Within GGA-PBEsol, Tl2InGaF6 (Fm-3m) is found to have a cell volume per atom of 17.5 Å³ per atom.
Within GGA-PBEsol, Zn₇S₄Se₃ (R3m) ((0001) biaxial strain, ε = +1.5%) is found to have a cell volume per atom of 21.0 Å³ per atom.
Si₃P₄ (P6₃/m) was studied in GGA-PBE, where its cell volume per atom equals 21.8 Å³ per atom.
Pb3ZrHfSnO9 (Pm) was studied in PET-OMat-S (machine-learned potential), where its cell volume per atom equals 14.6 Å³ per atom.
Ba2BiTaO6 (R-3) was studied in MACE-MPA-0 (machine-learned potential), where its cell volume per atom equals 16.3 Å³ per atom.
Within MACE-MPA-0 (machine-learned potential), barium scandium titanium oxide (BaSc₂TiO₆) (R32) (P = 10 GPa) is found to have a cell volume per atom of 12.6 Å³ per atom.
PdAg2 (Immm) (at 6 GPa) was studied in GGA-PBE, where its cell volume per atom equals 16.1 Å³ per atom.
iron niobium selenide (FeNbSe₄) (P-6m2) ((0001) biaxial strain, ε = +1.2%) was studied in rev-vdW-DF2, where its cell volume per atom equals 20.7 Å³ per atom.